Calculated properties

[MACE-MPA-0 (machine-learned potential)] CsRbK2PdPtTe4 [P1]: energy of mixing from CsRbK2Pt2Te4 and CsRbK2Pd2Te4 in the C2 structure = -2.176 meV/atom
[r²SCAN] Cs2Rb2K4PdPt3Te8 [P1]: energy of mixing from CsRbK2Pt2Te4 and CsRbK2Pd2Te4 in the C2 structure = 0.890 meV/atom